C on Si's site near the interface of SiO2 on the polar faces of 4H-SiC, 0.8 Å into the 4H-SiC from interface 1, the Si face, (0001), of 4H-SiC against SiO2, at a site bonded to 3 C + 1 O / r²SCAN (remark: one site in one model; a metastable level in HSE06; includes a wider rearrangement of the stack; its depth differs with its charge; the same calculation in HSE06 missed its lab check) / transition level above valence band of 4H-SiC (+2/+1) 0.36 eV / transition level above valence band of 4H-SiC (+1/0) 0.00 eV